According to r2SCAN+SOC, BaPtGa2 in R-3m has a density of states within about 0.2 eV of the Fermi level of 0.736 states/eV per atom and a mean Fermi velocity of 4.533 10⁵ m/s.

According to MS0, CoRu3(0001) in P6_3/mmc (8.3 Å thick film) has a density of states within about 0.2 eV of the Fermi level of 1.041 states/eV per atom.